First-principles data

| formula | case | theory | remark | result |
|---|---|---|---|---|
| the reaction CH3NC(CH3)NC* + O* → CH2NC(CH3)NC* + OH* on Ru(10-15) | - | harmonic transition-state theory on RPBE//rev-vdW-DF2 | - | log10 of the forward rate coefficient in s⁻¹ per surface site at 200 °C, for unit coverages of the reactants -3.7; log10 of the forward rate coefficient in s⁻¹ per surface site at 300 °C, for unit coverages of the reactants -0.8; log10 of the forward rate coefficient in s⁻¹ per surface site at 400 °C, for unit coverages of the reactants 1.2; common logarithm of the rate constant of the back reaction in s⁻¹ per site, at 300 °C and unit coverages 0.7 |
| reaction Mo((CH3)3CN)2(N(CH3)2)2* → Mo(CH3C(CH2)(CH3)N)((CH3)3CN)(N(CH3)2)2* + H* on Mo(110) precovered with 24.0 B per nm² | surface cell area 1.75 nm² | harmonic transition-state theory on rev-vdW-DF2 | this method missed its lab check on clean surfaces' barriers; the search may have missed a lower arrangement of the layer; may be too fast, as any rise to the separated fragments isn't counted | log10 of the rate constant of the forward reaction in s⁻¹ at 200 °C -2.7; log10 of the rate constant of the forward reaction in s⁻¹ at 300 °C -0.1; log10 of the rate constant of the forward reaction in s⁻¹ at 400 °C 1.8; common logarithm of the reaction probability per molecule striking the surface from the gas at 300 °C 0.0 |